First-principles data

[PBEsol] GeHf₅N₈ (Pm, #6): crystallographic density Dx = 8.510 g/cc, nearest-neighbor distance averaged over all atoms = 1.992 Å, lattice parameter a = 7.977 Å, lattice constant b = 3.470 Å, cell length c = 8.480 Å, conventional unit cell angle β = 116.4 °
[PBEsol] zinc-blende GaN (F4̄3m, #216): crystallographic density Dx = 6.104 g/cc, nearest-neighbor distance averaged over all atoms = 1.948 Å, lattice parameter a = 4.500 Å, average of the 4 shortest interatomic distances from the N site = 1.948 Å [measured: density = 6.095 g/cm³ (zincblende), a = 4.52 Å (cubic, 300 K)]
[rev-vdW-DF2] AlBP2 (Pmma): crystallographic density Dx = 2.150 g/cc, nearest-neighbor distance averaged over all atoms = 1.970 Å, lattice parameter a = 6.956 Å, lattice constant b = 3.477 Å, cell length c = 6.369 Å, average distance from the P site to its first coordination shell = 1.913 Å
[PBEsol] ordered Mg₀.₂Hg₀.₈Se₀.₄Te₀.₆ (I4̄m2, #119): crystallographic density Dx = 7.166 g/cc, nearest-neighbor distance averaged over all atoms = 2.722 Å, lattice parameter a = 4.513 Å, cell length c = 31.12 Å, average of the 4 shortest interatomic distances from the Hg site = 2.781 Å
[PBE] PbCuH4 (P4/mmm): crystallographic density Dx = 7.532 g/cc, nearest-neighbor distance averaged over all atoms = 1.859 Å, lattice parameter a = 3.153 Å, cell length c = 6.094 Å, average of the 8 shortest interatomic distances from the Cu site = 1.782 Å
[PBEsol] Ti₃SrO₆ (P4/mmm, #123): crystallographic density Dx = 4.784 g/cc, nearest-neighbor distance averaged over all atoms = 2.063 Å, lattice parameter a = 3.849 Å, cell length c = 7.669 Å, average of the 12 shortest interatomic distances from the Sr site = 2.774 Å
[rev-vdW-DF2] PbSiCSn (P3m1, #156): crystallographic density Dx = 7.416 g/cc, nearest-neighbor distance averaged over all atoms = 2.347 Å, lattice parameter a = 3.254 Å, cell length c = 26.82 Å, average distance from the Pb site to its first coordination shell = 3.320 Å
[r2SCAN] TiHf₂O₆ (Immm, #71): crystallographic density Dx = 9.073 g/cc, nearest-neighbor distance averaged over all atoms = 2.120 Å, lattice parameter a = 3.523 Å, lattice constant b = 4.962 Å, cell length c = 10.49 Å, average of the 8 shortest interatomic distances from the Ti site = 2.117 Å